Calculated properties

Calculations on AgCeBaSeS2 [No. 63] with r2SCAN+rVV10 yield a mean Bader basin volume (Ag) of 19.9 Å³, a mean Bader basin volume (Ba) of 27.2 Å³, a mean Bader basin volume (Ce) of 20.3 Å³, a mean Bader basin volume (Se) of 30.5 Å³ and a mean Bader basin volume (S) of 31.4 Å³.

Calculations on NbSrH5 [No. 58] with r2SCAN yield a mean Bader basin volume (Sr) of 18.9 Å³, a mean Bader basin volume (Nb) of 14.0 Å³ and a mean Bader basin volume (H) of 9.0 Å³.